Task: estimate the PW91 result for a two-dimensional crystal of MoSe₄W (isotropic in-plane strain of +2%).
Answer: average electron effective mass 0.40 m0

Q: What does DFT (PBEsol) give for Al₄HfMgN₆ [Cm, no. 8]?
A: The average of the 4 shortest interatomic distances from the Hf site is 2.057 Å.

Q: What does DFT (r2SCAN) give for CdSb [P6₃mc, no. 186] (remark: doubtful: it includes the strain energy of another functional's geometry)?
A: The total-energy difference E − E_Pbca is 227.4 meV atom⁻¹.

Experiment gives Fe (γ (fcc), Fm-3m) an ordered moment of 0.7 μB (for Fe, approximate, metastable γ-Fe at low temperature).
Q: What does WC give for Fe [I4/mmm, no. 139]?
A: The N(E) within ~0.4 eV of EF is 1.218 states/eV per atom and the largest local spin magnetic moment μ_spin is 1.475 μB.